Simulation summary

Formula & Space group & Functional & B$_0$ [GPa] & observed \\
\hline
Sc$_5$Te$_6$ & C2/m, no. 12 & r²SCAN+rVV10 & 56 & - \\
Ca$_4$Sb$_2$Te & I$\bar{4}$2d, no. 122 & r²SCAN+rVV10 & 42 & - \\
La$_2$Ag$_3$Sn$_2$ & C2/m, no. 12 & r2SCAN meta-GGA & 67 & - \\
Sc$_2$Mg$_5$In & Amm2, no. 38 & r2SCAN meta-GGA & 51 & - \\
LaAg(SO$_4$)$_2$ & P$\bar{3}$m1, no. 164 & r2SCAN meta-GGA & 63 & - \\
NiSnF$_4$ & P$\bar{1}$, no. 2 & r²SCAN+U & 38 & - \\
UO2 & Fm-3m & r²SCAN+U & 204 & bulk modulus = 209 GPa (uraninite, 298 K, adiabatic) \\
ordered SnTe$_{0.5}$Se$_{0.375}$S$_{0.125}$ & R$\bar{3}$m, no. 166 & r²SCAN+rVV10 & 52 & - \\
BaCu$_2$ & P6/mmm, no. 191 & r2SCAN meta-GGA & 43 & - \\
YScAuZn & F-43m & r2SCAN meta-GGA & 88 & - \\
CaRhAs & I4/mmm, no. 139 & r2SCAN meta-GGA & 81 & - \\
ZrRh & Pm$\bar{3}$m, no. 221 & r2SCAN meta-GGA & 175 & - \\